First-principles data

Calculations on the gas-phase ion-pair formation e⁻ + Al(SiH3)Cl2 → AlCl2⁻ + SiH3⁺ + e⁻ with PBE0-D3(BJ)//ωB97X-D3(BJ) (remark: not checked against measurements) yield a 0 K thermochemical threshold energy of 8.91 eV.
Calculations on an O atom (bonded to 2 Ga and 1 Zn; 3.02 Å from the defect) at an O vacancy holding one H (charge -1; as H on metal; the missing O was bonded to 1 Ga and 3 Zn; nearest metals Zn at 2.0 Å, Ga at 2.0 Å, In at 2.1 Å, Zn at 2.8 Å and Ga at 2.9 Å) in amorphous InGaZnO4 (cooled at 3 K/ps) with LAK on r2SCAN geometries (remark: such values missed their lab check; a learned potential made the glass; metals trap two of the electrons, and in HSE06 such forms are almost never as stable as charge +1) yield a ¹⁷O quadrupole coupling C_Q (eQV_zz/h) of 4.54 MHz.
With PBEsol + dilute-defect thermodynamics with r2SCAN vibrations, we obtain for Al on Li's site paired with interstitial Li in intermetallic Al₃Li [Pm-3m] (energetically most favorable configuration among those sampled) (remark: not checked against measurements) a log₁₀ of the thermal-equilibrium defect concentration per lattice site at 400 °C at exact stoichiometry of -14.0, a log10 of the equilibrium defect site fraction (per lattice site) at 400 °C, 0.2 at.% Al excess of -14.0 and a log10 of the equilibrium defect site fraction (per lattice site) at 400 °C, 0.2 at.% Li excess of -14.0.
Calculations on P substituting for Ni at the Σ5 (310)[001] symmetric tilt grain boundary in CsCl-type NiAl (1.29 solute atoms per nm²) with GGA-PBEsol (remark: not checked against measurements) yield a segregation energy relative to the equivalent site in bulk NiAl (negative if bound), most stable site of -1.93 eV.